Calculated properties

dicobalt hexacarbonyl tert-butylacetylene adsorbed on hydroxylated hexagonal La2O3(0001), with 10.0 OH per nm² (molecularly adsorbed at 0.83 per nm²) was studied in r2SCAN+rVV10 (remark: one of several forms of this termination; the surface is metastable, as it has a lower form; a bond of the surface opens), where its largest change in Co-Co bond length on adsorption equals 0.057 Å.